CsK2Ag3As2 (space group R-3m) by HSE06 => theoretical band gap 1.55 eV
tetragonal Pb₅Ba₃Li₂ (space group P4/mbm) by r2SCAN, with independent particles => imaginary part of the film's refractive index at 365 nm 2.12, Re(ñ) of the film at 365 nm 1.94
Mg5Tl3 (space group Cmmm) by r²SCAN => bulk modulus 41 GPa
monoclinic MgSbF₅ (space group P2₁/c) by r2SCAN+rVV10 => density ρ 4.27 g/cm^3, E_compound − E_competing phases 38 meV atom⁻¹, E_coh 4.35 eV/atom
rhombohedral Sb₈Te₉(0001) slab (space group R3̄m) by r²SCAN => surface energy 0.05 J/m²
orthorhombic Ta₄SiC₂ (space group Cmcm) by r²SCAN => average volume per atom 13.4 Å3/atom
hexagonal LuScO₃ (lutetium scandate) (space group P6₃cm) by r²SCAN => largest principal value of the r2SCAN BTE lattice thermal conductivity tensor at 300 K 9.50 W/(m K)
TbGa3 (space group P63/mmc), (10-11) surface by r²SCAN => surface energy 1.13 J/m²